Computed values

With PBE, we obtain for Mg2Cd3SeTe4 [Cm] (+1.5% uniaxial strain along [010]) a hole conductivity effective mass (directional harmonic mean) of 0.541 m_e, a strain energy of 0.849 meV per atom and a uniaxial stress (tension positive) of 0.566 GPa.

Calculations on As₃Se₂S [P3̄m1] with PET-OMat-S (machine-learned potential) (remark: doubtful: it relaxed to a cell whose proportions differ from the given one's by over 8%) yield an atomic volume of 20.9 Å³/atom.